Computed values

Task: estimate the RPBE on rescaled rev-vdW-DF2 geometries result for Ga in place of one Mo atom 1.1 Å below the Si-terminated tetragonal MoSi2(112) surface (Ga relaxes off the site) (remark: the same calculation in rev-vdW-DF2 missed its lab check on pure metals).
Answer: substitution energy (Ga taken from gaseous GaH3 minus 3/2 H2, Mo returned to solid Mo) 1.48 eV and segregation energy (from the like site 5.0 Å deep, negative if this site is favored) -1.01 eV

Q: What does BEEF-vdW on rescaled rev-vdW-DF2 geometries give for substitutional Pt at a top-layer Si site of Ni/Si-terminated NiSi(010) (lattice constants ordered b < a < c) (remark: the same calculation in rev-vdW-DF2 missed its lab check on pure metals)?
A: The substitution energy (Pt taken from solid Pt, Si returned to solid Si) is 0.28 eV and the segregation energy (from the like site 5.0 Å deep, negative if this site is favored) is -1.13 eV.

Q: What does r2SCAN+rVV10 on rescaled rev-vdW-DF2 geometries give for substitutional Pt on the Si site 4.6 Å below the Si/Ti-terminated C54-TiSi2(131) surface (cell edges a₀ < b₀ < c₀) (remark: the same calculation in rev-vdW-DF2 missed its lab check on pure metals)?
A: The substitution energy (Pt taken from solid Pt, Si returned to solid Si) is 0.81 eV.